Compound	Case	Theory	Remark	Result
the reaction Mo(NH3)(PF3)5* → Mo(NH3)(PF3)4* + PF3* on Mo/N-terminated β-Mo2N(001)	-	harmonic transition-state theory on rev-vdW-DF2	this method missed its lab check on barriers; a lower path, on which other bonds change too, may exist; only an estimate, as no saddle converged	log10 of the forward rate coefficient in s⁻¹ at 200 °C 0.7; log10 of the forward rate coefficient in s⁻¹ at 300 °C 3.1; log10 of the forward rate coefficient in s⁻¹ at 400 °C 4.8; log10 of the backward rate constant in site⁻¹ s⁻¹ at 300 °C and unit coverages -11.8
BN	N recoil, hexagonal BN structure, atom with 3 B neighbours, 192 atoms at 0 K, lattice from r2SCAN+rVV10, recoil direction [-0.1 -0.52 0.62 1] (77° from a bond), passing 1.2 Å from the B atom 3.0 Å along the path	r2SCAN molecular dynamics	not checked against measurements; from the kinematics of one head-on collision with a free atom	threshold Xe ion energy for any lasting displacement damage 68.0 eV; minimum incident electron energy to transfer the threshold displacement energy (any surviving defect) 134 keV
gaseous Ni(hfac)	name: (hexafluoroacetylacetonato)nickel	ωB97M-V//ωB97X-D3(BJ)	not checked against measurements; a ground state's spin is unsure	adiabatic electron affinity EA_ad 1.44 eV
amorphous In-Ga-O with In:Ga = 1:2	O atom (bonded to 3 Ga; 3.87 Å from the defect) at interstitial H (charge +1; as a hydroxyl; nearest metals Ga at 2.4 Å, Ga at 2.5 Å, In at 2.5 Å, Ga at 2.6 Å and In at 2.8 Å)	HSE06 on r2SCAN geometries	such values missed their lab check; a learned potential made the glass; the sign means little, as η is near 1	¹⁷O quadrupole coupling constant (C_Q) -4.14 MHz